Calculations on N_O with added H near the a-HfO2/a-InGaZn4O7 interface (distance from interface 1 into the amorphous InGaZn4O7: 0.5 Å) with r2SCAN (remark: one site in one model; the passivant doesn't stay bonded at the defect; its depth differs with its charge; not checked against measurements) yield an EB, positive when bound, relative to interstitial H 5.8 Å deep in amorphous InGaZn4O7, EF at the centre of the amorphous InGaZn4O7 gap of 1.00 eV.